{"formula": "tetragonal ordered BeSe₀.₅S₀.₅", "sg": "P4̄m2", "xc": "r2SCAN", "energy of formation [eV/atom]": -1.07}